Simulation summary

compound; space group; system; theory; remark; result
Ga5As2PS3; Pmm2; -; r2SCAN; signs depend on the cell's orientation; "Pockels coefficient (r51) -2.19 pm/V; Pockels coefficient (r23) 1.99 pm/V; Pockels coefficient (r13) -1.92 pm/V; Pockels coefficient (r42) 1.91 pm/V; Pockels coefficient (r33) -0.26 pm/V"
CdBaSbF; P4/nmm; hole-type charge carriers; r²SCAN with spin–orbit coupling; The undoped crystal's own electrons and holes change the coefficient by 10 μV/K or more up to 10¹⁹ per cm³ at 600 K and up to 10¹⁹ at 900 K, and the second set's often at heavier doping and lower temperature too. Those values, of which some even have their sign reversed, hang on the gap, and on giving electrons and holes the same relaxation time. r2SCAN usually makes a gap too narrow. HSE06 gives these bands a gap of 0.65 eV; "highest power factor over relaxation time (with a coefficient of at least 100 microvolt per K, 600 K) 13 ×10¹⁰ W/(m K² s); highest power factor over relaxation time (with a coefficient of at least 100 microvolt per K, 900 K) 31 ×10¹⁰ W/(m K² s)"
ScAg5F8; C2; -; r²SCAN with spin–orbit coupling; "The undoped crystal's own electrons and holes change the coefficient by 10 μV/K or more up to 10¹⁹ per cm³ at 900 K, and the second set's often at heavier doping and lower temperature too. Those values, of which some even have their sign reversed, hang on the gap, and on giving electrons and holes the same relaxation time. r2SCAN usually makes a gap too narrow. HSE06 gives these bands a gap of 2.71 eV; The holes are so heavy that they may hop rather than move in bands, which the calculation assumes"; undoped conductivity over relaxation time (900 K) 0.0071 ×10¹⁸ per Ω m s
4H-tin disulfide; -; -; r²SCAN+rVV10; -; "rms displacement at 298 K (Sn, c) 0.151 Å; rms displacement at 298 K (Sn, perpendicular to c) 0.078 Å; rms displacement at 298 K (S, c) 0.135 Å; rms displacement at 298 K (S, perpendicular to c) 0.093 Å"